First-principles data

compound  system  method  remark  binding energy of H relative to interstitial H at 5.2 Å into the amorphous Al2O3, positive for bound, EF at the a-InGaZnO4 midgap [eV]
N_O with added H near the a-Al2O3/a-InGaZnO4 interface  a-Al2O3 side of interface 1, d = 2.7 Å  r²SCAN  one site in one model; includes a wider rearrangement of the stack; an unsure charge correction; its depth differs with its charge; the passivant doesn't stay bonded at the defect; not checked against measurements  0.40